Computed values

We ran PBEsol on MgSn2Se3 [C2/c] and found that its energy relative to the ordered Immm structure is 1.067 meV/atom.

When tetragonal Rb<sub>2</sub>TiBrCl<sub>5</sub> [I4mm, #107] is calculated with mTASK, the calculated E<sub>gap</sub> is 2.96 eV.

When monoclinic Ga<sub>2</sub>Ti<sub>2</sub>O<sub>7</sub> [C2/m, #12] is calculated with HSE06+BSE, the E<sub>b</sub> (lowest direct exciton) is 0.926 eV, the lowest optically allowed excitonic transition energy is 3.987 eV and the real part of the complex refractive index at 589 nm with excitonic effects is 2.133.

We ran HSE06 on orthorhombic CoCu<sub>3</sub> [Cmcm, #63] (collinear uudd ordering) and found that its calculated E<sub>gap</sub> is 0.00 eV.

We ran r2SCAN+SOC on hexagonal W<sub>3</sub>Co<sub>2</sub>Al<sub>3</sub> [P-62m, #189] ((11-20) biaxial strain, ε = +2.4%) and found that its electronic DOS in a window of about ±0.2 eV centered on the Fermi energy is 0.623 states/eV per atom, its energy difference ΔE with respect to the unstrained lattice is 15.65 meV/atom and its direction-averaged in-plane stress σ<sub>ip</sub> (positive for tension) is 7.398 GPa.

We ran EAM (force field) on FePtPdNi5 [P4/mmm] and found that its lowest zone-center optical phonon frequency (negative if imaginary) is 94.28 cm^-1.

When cubic RuH<sub>3</sub> [Pm-3m, #221] (using the FeH<sub>3</sub> cell parameters) is calculated with MACE-MPA-0 (machine-learned potential), the VRH shear modulus G is 189.1 GPa, the E<sub>VRH</sub> is 506.8 GPa, the C<sub>11</sub> is 1063 GPa, the C<sub>12</sub> is 260.9 GPa, the C<sub>44</sub> is 108.2 GPa and the ν (Hill average) is 0.340.

When tetragonal Nb<sub>2</sub>MnFeIr<sub>2</sub>Al<sub>2</sub> [P-4m2, #115] is calculated with r2SCAN, the magnetic moment per atom is 0.12 μB/atom.

We ran PBEsol on a 2D form of WMoS<sub>3</sub>Se and found that its lowest zone-center optical phonon frequency (negative if imaginary) is 126.2 cm^-1.

When cubic Au<sub>2</sub>Sn<sub>3</sub>Pb [Pn-3m, #224] is calculated with r2SCAN, the atomic volume is 26.0 Å^3/atom.

We ran HISS on cubic Ru<sub>3</sub>Ge [Pm-3m, #221] and found that its magnetic moment per atom is 1.09 μB/atom.

When monoclinic AgBi<sub>2</sub>F<sub>8</sub> [C2/m, #12] (external pressure of 5 GPa) is calculated with r2SCAN, the electronic DOS in a window of about ±0.4 eV centered on the Fermi energy is 0.392 states/eV per atom.